G0W0 with the Bethe-Salpeter equation (from r2SCAN) predicts that Ca2Pb3O8 (R-3m, #166) (remark: estimated for the indirect exciton, with the direct one at 2.33 eV) has a calculated optical gap by G0W0 and the Bethe-Salpeter equation of 2.24 eV.